DFT results

We ran r2SCAN+rVV10 on the reaction O-AlCl2* + H2 → O-AlHCl* + HCl (co-reactant's ligand exchange; following O-H* + AlCl3 → O-AlCl2* + HCl; the grafted Al is bonded to one O and one OH of the surface) on (101)-oriented alpha-cristobalite SiO2 with a silanol number of 4.9 OH/nm2 (all single silanols) (1.63 nm² cell) and found that its H-Cl distance at the transition state (a bond that the reaction forms) is 1.74 Å, its Al-H distance at the transition state (a bond that the reaction forms) is 1.73 Å, its H-H distance at the transition state (a bond that the reaction breaks) is 0.89 Å, its Al-Cl distance at the transition state (a bond that the reaction breaks) is 2.98 Å and its lower bound on the transition state's imaginary frequency is 291 cm-1.